Simulation summary

HfNO3Rb2Sc in Pmm2 by r2SCAN+rVV10 => ρ_calc 6.36 g cm⁻³, ΔE vs. competing phases 65 meV per atom, E_coh 5.80 eV atom⁻¹
La2O6W in Ccce, (001)-oriented surface by r2SCAN => surface energy 0.84 J/m^2
Cl14Ni14RbSi14Y21 in P-3 by r2SCAN+rVV10 => modulus of rigidity (G) 16 GPa, Young modulus 41 GPa
Cu9O10 in P-1, (001)-oriented surface by r2SCAN+U+rVV10 => work function 6.55 eV
Ag14Ba14PSb13 in P-6 by HSEsol => net magnetic moment μ 0.00 μB/atom
GeKO2Te2Ti4 in P4mm, (001)-oriented surface by r2SCAN (remark: on the K side of (001), nearest to Ge and K) => H2 dissociated-state energy with the fragments next to each other (r2SCAN meta-GGA) 0.52 eV
Bi2Cu4Ni12PbZn6 in P4/mmm by r2SCAN => net magnetic moment μ 0.00 μB/atom
layered perovskite Sr2RuO4 in I4/mmm, (001) surface by r2SCAN => work function 2.39 eV
GeOs5Ti4 in P2_1/m, (011)-oriented surface by r2SCAN => surface energy 3.10 J/m^2
CMgN2 in R-3m by r2SCAN => ρ_calc 2.46 g cm⁻³, ΔE vs. competing phases -317 meV per atom, E_coh 5.48 eV atom⁻¹
H2OZn2 in I-4m2 by an optimally tuned hybrid with spin-orbit coupling => computed VBM–CBM gap 4.20 eV
Ge15Si8Sn in P-42m, (100)-oriented surface by r2SCAN (remark: may be polar) => surface energy 1.33 J/m^2
CuCo2O3(OH) in P21/m by r2SCAN+U => Wulff-shape surface energy Σγ_hkl A_hkl/ΣA_hkl 1.05 J/m^2, percentage area of the main crystallographic form in the equilibrium habit 47 %, flatness of the minimum-surface-energy crystal shape 1.86, degree of elongation of the equilibrium particle shape 1.01, sphericity (Wulff construction) 0.80, energy of formation for a particle 5 nanometres in size -1.039 eV atom⁻¹
Pd2GaO6 in P42/mnm by r2SCAN => ρ_calc 6.72 g cm⁻³, ΔE vs. competing phases 78 meV per atom, E_coh 3.92 eV atom⁻¹, electronic DOS g(E_F) 0.30 per eV per atom
NaLiBe3O4 in I4/m by r2SCAN => bulk modulus B_0 142 GPa
Ge2N6Ti3 in R-3m by r2SCAN => ρ_calc 5.25 g cm⁻³, ΔE vs. competing phases 43 meV per atom, E_coh 5.71 eV atom⁻¹, electronic DOS g(E_F) 0.25 per eV per atom
GeInO10TiTl3 in Pmn2_1 by HSE06 => computed VBM–CBM gap 2.07 eV
B19 IrW by r2SCAN => ΔE vs. competing phases -26 meV per atom, electronic DOS g(E_F) 0.59 per eV per atom
Al7Hf2NaSi in P4/nmm by r2SCAN => ΔE vs. competing phases 5 meV per atom, electronic DOS g(E_F) 0.22 per eV per atom
LiNiSm4 in F-43m, (100)-oriented surface, no spin by r2SCAN => surface energy 0.96 J/m^2
ordered BeGe0.5Si0.5N2 in I-42m by r2SCAN => computed min. direct gap 3.85 eV
N5Sc4Zr in Immm by r2SCAN+rVV10 => modulus of rigidity (G) 177 GPa, Young modulus 422 GPa
DyGaO3 in P6_3cm by r2SCAN (remark: 4f moments left out) => net magnetic moment μ 0.00 μB/atom
LaO4Pa in Fd-3m, ion: O, by: vacancy, directions: 3 by a search for hops corrected in HSE06 (with a learned potential, which alone relaxed some or all structures) => V_O diffusion barrier E_mig for transport in all three directions at the HSE06 level 2.44 eV
Y2AcS4 in Cmcm by PBEsol => bulk modulus B_0 77 GPa
Mo5Pd3 in C2/m, no spin by r2SCAN => computed VBM–CBM gap 0.00 eV
ScTe in P4/nmm, no spin by r2SCAN+rVV10 => ρ_calc 5.70 g cm⁻³, E_coh 4.66 eV atom⁻¹, electronic DOS g(E_F) 0.622 per eV per atom; vs measured: ScTe (hexagonal, P63/mmc): density = 5.65 g/cm³ (298 K)
ordered MgTe0.25S0.75 in Pmn2_1 by r2SCAN => bulk modulus B_0 53 GPa
spinel CoCr2O4, (100)-oriented surface by r2SCAN => work function 4.29 eV
Ni3Si4O12 in P-1 by r2SCAN+U => volume 11.7 Å^3/atom
CTa2Zr in Cmmm, (110)-oriented surface by r2SCAN => surface energy 2.71 J/m^2
NiRh2 in Immm by r2SCAN => net magnetic moment μ 0.57 μB/atom